Simulation summary

formula; space group; case; functional; remark; result; observed
Nd3S4; I-42d; -; r2SCAN+rVV10; -; formation enthalpy -2.38 eV atom⁻¹; Nd3S4 (I-43d): formation enthalpy = -388 kcal/mol (298 K)
Ni4Si; I4/m, No. 87; -; anisotropic Eliashberg theory in r2SCAN; -; anisotropic Eliashberg Tc (r2SCAN, with any spin-orbit correction) 0.0 K; -
Heusler TiFe2Si; -; temperature: 900, bands: hse06, carriers: holes, doping: 19; r2SCAN's bands fitted to HSE06's (with spin-orbit coupling); -; HSE06+SOC band gap of the bands used 1.93 eV; -
MoNbTaSi6; P3_112, No. 151; -; DFT-r2SCAN; -; net spin moment 0.00 μ_B/atom; -
GaAgSi2AsP3; P1, No. 1; -; DFT-r2SCAN; -; "density 4.14 g/cc; E_hull (compound itself excluded from the hull) 12 meV per atom; energy of cohesion 3.73 eV atom⁻¹"; -
BiRbO3; Pm-3m, No. 221; -; G0W0@r2SCAN; -; "reduction in band dispersion at EF by G₀W₀ corrections to r²SCAN -1 %; occupied bandwidth from G₀W₀ on top of r²SCAN 11.86 eV; Z(EF) from r2SCAN-based G0W0 0.53"; -
MoO5S; P4/n, No. 85; -; r2SCAN+D4; -; formation enthalpy -1.66 eV atom⁻¹; -
SnPt3K2S6 (0001); R-3m, No. 166; -; r2SCAN+rVV10; -; γ_surf 0.25 J/m2; -
VAlCa2O6; P2_1/c, No. 14; -; r2SCAN+rVV10; -; "density 4.15 g/cc; E_hull (compound itself excluded from the hull) 25 meV per atom; energy of cohesion 6.20 eV atom⁻¹"; -
NaV2Te4; C2/m; -; DFT-PBEsol; -; "max. atomic moment 0.51 μB; μ_0M_s 0.00 T; magnitude of the spin polarisation P at the Fermi energy 0.00 %"; -
SnCaSCl2; Imm2, No. 44; -; r2SCAN+rVV10; -; mean atomic volume 28.8 Å3/atom; -
PdTl4I6; P4/mnc, No. 128; -; HSE06, on the structure from r2SCAN+rVV10; -; HSE06 electronic dielectric constant 6.32; -
NiTi(BO3)2; R-3; (01-12) surface; r2SCAN+U; -; ionisation energy 7.76 eV; -
HgGaAlGeAs4; P-421m; -; DFT-r2SCAN; -; "modulus of rigidity (G) 39 GPa; E-modulus 97 GPa"; -
W2Ta3B12; R-3m, No. 166; -; DFT-r2SCAN; -; "density 11.50 g/cc; E_hull (compound itself excluded from the hull) 118 meV per atom; energy of cohesion 7.16 eV atom⁻¹; density of states at the Fermi level 0.26 per eV per atom"; -
Hf2Cu3NaO6 (110); C2/m, No. 12; -; DFT-r2SCAN; -; γ_surf 0.88 J/m2; -
Ga2ZnHf; I4/mmm, No. 139; -; DFT-r2SCAN; -; r2SCAN square-wire resistivity ρ (w = 8 nm, T = 300 K) 40.5 μΩ cm; -
TaBiTeO6; Pna2_1, No. 33; -; DFT-r2SCAN; -; "density 7.91 g/cc; E_hull (compound itself excluded from the hull) 1 meV per atom; energy of cohesion 5.25 eV atom⁻¹"; -
Cs2GeO3; P6_3, No. 173; -; DFT-r2SCAN; -; formation enthalpy -1.87 eV atom⁻¹; -
TiScN2; Fd-3m, No. 227; -; DFT-r2SCAN; -; "density 4.87 g/cc; E_hull (compound itself excluded from the hull) -2 meV per atom; energy of cohesion 6.64 eV atom⁻¹; density of states at the Fermi level 0.30 per eV per atom"; -
Tm5S7; C2/m, No. 12; -; r2SCAN, from the Fermi surface; -; directionally averaged Drude plasma energy 2.27 eV; -
Pt2PdP6; Pnnm, No. 58; -; r2SCAN+rVV10; -; "modulus of rigidity (G) 105 GPa; E-modulus 263 GPa"; -
Tb5YN4; P-3m1; -; DFT-r2SCAN; -; formation enthalpy -1.53 eV atom⁻¹; -
NdCr19O48; R3; temperature: 300; Boltzmann equation in r2SCAN+U; without scattering by spins; "directionally averaged κL at room temperature (BTE, r2SCAN+U) 1.02 W/m·K; smallest principal value of the lattice thermal conductivity tensor at room temperature from the Boltzmann transport equation with r²SCAN+U 0.91 W/m·K; r2SCAN+U Boltzmann-transport phonon thermal conductivity anisotropy factor (highest/lowest direction) at room temperature 1.18"; -
VGaNa3O4; P3m1, No. 156; -; r2SCAN, from the optical spectrum; -; ωp,intra 2.51 eV; -
Ni3Au6O14; R-3; no spin; r2SCAN+U; -; theoretical Eg (direct) 0.08 eV; -
AuLaGe; P6_3mc, No. 186; -; DFT-r2SCAN; -; "density 9.46 g/cc; E_hull (compound itself excluded from the hull) -44 meV per atom; energy of cohesion 4.72 eV atom⁻¹; density of states at the Fermi level 0.19 per eV per atom"; -
β-PtI2; -; -; phonons at Γ and the response to a field (r2SCAN); -; "AMSET input static dielectric constant ε0 7.9; polar phonon effective energy ħω_eff 7 meV"; -
KTlIn2Se4; I422; temperature: 600, bands: hse06, carriers: electrons, doping: 19; r2SCAN's bands fitted to HSE06's (with spin-orbit coupling); -; HSE06+SOC band gap of the bands used 2.62 eV; -
Lu2W3O12; Pbcn; -; DFT-r2SCAN; -; "high-frequency relative permittivity 2.75; min ω_opt(Γ) 30 1/cm; highest phonon frequency at Γ with the non-analytical term correction 1023 1/cm"; -
GaKSb4; Pnma, No. 62; temperature: 600, bands: hse06, carriers: holes, doping: 19; perturbation theory (r2SCAN); -; high-frequency dielectric constant ε∞ used in the AMSET calculation 11.9; -
CdBiO2Cl; Pnma, No. 62; -; HSE06+D3; -; theoretical bandgap 3.66 eV; -